murdochite-type Ni6MnO8 (No. 225), -1.5% uniaxial strain along [110], other dimensions held by DFT-PBE (remark: not the ground state) → DOS within ~0.4 eV of EF 0.503 states/eV per atom, spin polarization near EF -13.10 %, maximum site-projected spin moment 2.722 Bohr magnetons, strain-induced change in total energy 1.825 meV per atom, applied uniaxial stress (σ > 0 for tension) -3.230 GPa